compound	case	theory	remark	result
layered hexagonal phase of GaN with a boron cation fraction of 4.17%, constrained to stay flat	clamped to the wurtzite phase's (0001) plane at +3% biaxial strain, one quasi-random Ga46B2N48 cell	GGA-PBEsol	the same calculation in HSE06 missed its lab check	calculated band gap (counting any defect levels) 1.65 eV
anatase-phase TiO₂ in which hafnium replaces 1 of the titanium atoms in 8 formula units	stress-free, space group P-42m	DD-PBE0 on r2SCAN+rVV10 geometries	not checked against measurements	calculated band gap 3.58 eV
polar orthorhombic (Pca2_1) Hf₀.₅Zr₀.₅O₂, Nb on 12.5% of cation sites, compensating cation vacancies on 3.12% of cation sites	stress-free, one quasi-random Zr14Hf13Nb4O64 cell, lowest unconstrained path found for polarization reversal in 32 formula units	HSE06 on r2SCAN+rVV10 geometries	-	calculated band gap (at the transition state) 4.63 eV
tetragonal (P42/nmc) ZrO2 with Ba on 3.12% of the cation sites and compensating vacancies on 1.56% of the O sites	clamped to the polar phase's (111) plane at +2% biaxial strain, in its own lowest orientation, one quasi-random Zr31BaO63 cell	HSE06 on r2SCAN+rVV10 geometries	not checked against measurements; the tetragonal cell is distorted, and is tetragonal only on average	calculated band gap (counting any defect levels) 5.14 eV
Y/Al co-doped CaTiO₃ perovskite (1 Y replacing Ca and 1 Al replacing Ti per 8 f.u.)	one quasi-random cell, stress-free, space group P1	HSE06 on r2SCAN+rVV10 geometries	not checked against measurements	calculated band gap 4.04 eV
polar orthorhombic (Pca21) HfO2 with Ce on 12.5% of the cation sites, with the dopants filling adjacent cation planes in turn, normal to the polar phase's b axis	stress-free, Hf28Ce4O64 cell	HSE	not checked against measurements	calculated band gap (counting any defect levels) 4.04 eV
perovskite SrTiO3 with 3 Ca for Sr in 8 formula units	one quasi-random cell, stress-free, space group Pm	HSE06 on r2SCAN+rVV10 geometries	not checked against measurements	calculated band gap 3.73 eV
rutile modification of TiO₂	(111) film strained 25% of the way to the lattice of RhO2, space group Cmmm	LDA	not checked against measurements	calculated band gap 1.84 eV